First-principles data

Co16Ni13 (110) surface in I-43m, cubic by r²SCAN -> ΔE_H2O* (r2SCAN) -0.62 eV, ΔE_NH3* (r2SCAN) -0.97 eV, ΔE_ad(H2O) − ΔE_ad(NH3) from DFT with r²SCAN 0.34 eV
Cu4ZrTe4 in I-42m, tetragonal by HSE -> HSE06 hole complexity factor 0.9, m_h* in the lightest direction (HSE06) 0.91 m_e, HSE06 hole effective mass along the heaviest direction 1.64 m_e, smallest HSE06-calculated vertical energy distance from the hole band to the next band near the VB edge 0.09 eV, assured HSE06 complexity factor for holes 0.8, assured HSE06 hole DOS effective mass 0.96 m_e
Y2HfN3 in P63/mmc, hexagonal by r²SCAN -> E_surf for the lowest-energy termination of the most easily formed face 1.51 J/m2, work function of the most stable termination of the lowest-energy surface 2.88 eV
Mg3Si4O10(O2) in P-1, triclinic by HSE -> computed direct band gap 5.65 eV
CaCdIn4Se4S4 in F-43m, cubic by r2SCAN+rVV10 -> magnetization M 0.00 Bohr magnetons per atom
perovskite YGaO3 in Pnma, orthorhombic by r²SCAN -> mass per unit volume 6.25 g/cm³, energy above the convex hull of competing phases 31 meV/atom, cohesive energy 6.10 eV atom⁻¹
La3GaC in Pnma, orthorhombic by r²SCAN -> formation energy from the elements -0.41 eV atom⁻¹
LaMn3Ti4O12 in Im-3, cubic by r²SCAN -> formation energy from the elements -2.99 eV atom⁻¹